ordered Sn<sub>0.5</sub>Ge<sub>0.25</sub>Si<sub>0.25</sub>(001) slab (P2<sub>1</sub>/m), slab thickness 20.9 Å, H-passivated; HSE12s; theoretical smallest direct gap: 0.840 eV
KCl3 (P-1), (001) surface, 15.2 Å film; GW (G0W0 from r²SCAN); theoretical smallest direct gap: 5.974 eV
Cd3HgTe4 (I-42m), Se substituting for Te, 1 in 16; r²SCAN+rVV10 (remark: doubtful: it includes the strain energy of another functional's geometry); substitution energy: -0.27 eV
ZrWO<sub>4</sub>(110) slab (I4<sub>1</sub>/amd), 7.0 Å thick film; DFT-HSE06 (remark: doubtful: it includes the strain energy of another functional's geometry); surface energy: 1.12 J/m2